Computed values

Mg2IrAl3 intermetallic in P63/mmc, (10-10) facet, 13.6 Å film; MS-PBEl; average DOS within approximately ±0.2 eV of the Fermi level 0.398 states/eV per atom
RuRh2Pt6 intermetallic in C2/m, (010) facet, 3.9 Å film; HSE; average DOS within approximately ±0.2 eV of the Fermi level 0.954 states/eV per atom
MoCoNi2Si5 in I-4m2, (100) surface, 3.8 Å film; LDA; average DOS within approximately ±0.2 eV of the Fermi level 0.907 states/eV per atom
Ti4NbGe3 (titanium niobium germanide) in I4/mcm, (100) facet, 10.0 Å film; HSE; average DOS within approximately ±0.2 eV of the Fermi level 0.655 states/eV per atom
Pt2Sn5 intermetallic in R-3m, (10-11) facet, 7.8 Å film; HSE (remark: doubtful); average DOS within approximately ±0.2 eV of the Fermi level 0.353 states/eV per atom
Mg3Y3AuCu2 in P-62m, (10-10) surface, 19.2 Å film; HSE12; average DOS within approximately ±0.2 eV of the Fermi level 0.640 states/eV per atom
Rh2Sn intermetallic in Pnma, (001) facet, 4.0 Å film; r²SCAN; average DOS within approximately ±0.2 eV of the Fermi level 1.313 states/eV per atom
(001)-oriented ordered Sn0.5Ge0.5 surface in Pmma, 18.5 Å film, hydrogen-capped; optPBE-vdW; average DOS within approximately ±0.2 eV of the Fermi level 0.054 states/eV per atom
Sc4Ru3Si, (110) film, about 9 Å thick (on the ordered crystal's own axes), with Ir for the outermost Ru; HSE03 (remark: doubtful); average DOS within approximately ±0.2 eV of the Fermi level 0.528 states/eV per atom
V6Mo, (100) film, about 9 Å thick ({332} on the underlying cubic axes), with Ta for the outermost V; r²SCAN; average DOS within approximately ±0.2 eV of the Fermi level 1.248 states/eV per atom
ZrNbSe4 in P2/m; r2SCAN+D3(BJ); average DOS within approximately ±0.2 eV of the Fermi level 0.428 states/eV per atom
HfPd5Cu2 intermetallic in I4/mmm, (100) facet, 10.0 Å film; r2SCAN+SOC; average DOS within approximately ±0.2 eV of the Fermi level 0.243 states/eV per atom
Ta11Ru intermetallic in Immm, (001) facet, 20.6 Å film; r2SCAN+SOC; average DOS within approximately ±0.2 eV of the Fermi level 1.018 states/eV per atom
RuI3 in R-3; optB88-vdW; average DOS within approximately ±0.2 eV of the Fermi level 1.376 states/eV per atom
YZr2Ga intermetallic in Cmcm, (010) facet, 10.3 Å film; LDA; average DOS within approximately ±0.2 eV of the Fermi level 1.205 states/eV per atom
BaSr4Ca intermetallic in P4/mmm, (110) facet, 10.0 Å film; r²SCAN (remark: doubtful: the cells may differ in a second way, such as a distortion that only some of them made, so their differences needn't come from the stated change); average DOS within approximately ±0.2 eV of the Fermi level 1.434 states/eV per atom
Pt8Al intermetallic, film, in (100) orientation,, about 8 Å thick ({110} on the underlying cubic axes); TM; average DOS within approximately ±0.2 eV of the Fermi level 1.188 states/eV per atom
Sc3Rh2, (0001) film, about 11 Å thick, with Hf for the outermost Sc; LDA; average DOS within approximately ±0.2 eV of the Fermi level 0.809 states/eV per atom
Ta2Mo2C3 (tantalum molybdenum carbide) in C2/m, (010) facet, 6.2 Å film; GGA-PBEsol; average DOS within approximately ±0.2 eV of the Fermi level 0.689 states/eV per atom
ScPtCu intermetallic in I4mm, (100) facet, 8.4 Å film; HSEsol; average DOS within approximately ±0.2 eV of the Fermi level 0.292 states/eV per atom
NpSi (neptunium silicide) in Cmcm, (001) facet, 13.6 Å film; r²SCAN; average DOS within approximately ±0.2 eV of the Fermi level 1.737 states/eV per atom
GaSn2Sb in I-42d, (110) surface, 6.7 Å film; MS-B86bl; average DOS within approximately ±0.2 eV of the Fermi level 0.254 states/eV per atom
ErV2Ga4 intermetallic in I4/mmm, (100) facet, 9.8 Å film; GGA-PBEsol; average DOS within approximately ±0.2 eV of the Fermi level 1.634 states/eV per atom; spin polarisation of the electronic states near the Fermi level -54.93 %; highest spin moment of any atom 2.567 μ_B
Ru2CoCu intermetallic in P-6m2, (11-20) facet, 6.5 Å film; LDA; average DOS within approximately ±0.2 eV of the Fermi level 1.425 states/eV per atom; spin polarisation of the electronic states near the Fermi level -3.92 %; highest spin moment of any atom 1.581 μ_B